Formula & Symmetry & System & Functional & Remark & Maximum power factor divided by relaxation time at 300 K [×10¹⁰ W/(m K² s)] & Maximum power factor divided by relaxation time at 600 K [×10¹⁰ W/(m K² s)] & Maximum power factor divided by relaxation time at 900 K [×10¹⁰ W/(m K² s)] \\
\hline
Zn2TeSe & I-42d & electrons & HSE06 + SOC & - & 1.4 & 3.9 & 8.3 \\
CuZnGaSe3 & Cm & holes & HSE06 + SOC & - & 11 & 22 & 33 \\
Cu4Al & P213 & holes & r²SCAN + SOC & The undoped crystal's own electrons and holes change the coefficient by 10 μV/K or more up to 10²¹ per cm³ at 300 K, up to 10²¹ at 600 K and up to 10²¹ at 900 K, and the second set's often at heavier doping and lower temperature too. Those values hang on the overlap, and on giving electrons and holes the same relaxation time. r2SCAN can close a real gap. HSE06 gives these bands no gap & 0.91 & 0.97 & 0.87 \\
AgBaSe₂TeY & #63 & positive charge carriers (holes) & HSE06 + SOC & - & 4.2 & 11 & 19 \\